Computed values

(311)-oriented bcc molybdenum surface, 4.7 Å thin film
functional: GGA-PBEsol
surface energy σ: 3.41 J/m²
experimental value: Mo (Im-3m): mean surface energy = 1.96 J/m² (solid-vapor, at the melting point)

(11$\bar{2}$0)-oriented trigonal As2 Ga2 In1 Sb1 surface in P3m1, #156, 10.7 Å thin film
functional: PBE+D3
remark: doubtful: it includes the strain energy of another functional's geometry
surface energy σ: 0.62 J/m²

(11$\bar{2}$0)-oriented trigonal Cd2 I1 P1 surface in P3m1, #156, 6.5 Å thin film
functional: GGA-PBEsol
surface energy σ: 0.29 J/m²

(110)-oriented tetragonal Al1 N5 Sc4 surface in I4/mmm, #139, 6.7 Å thin film
functional: GGA-PBE
surface energy σ: 1.06 J/m²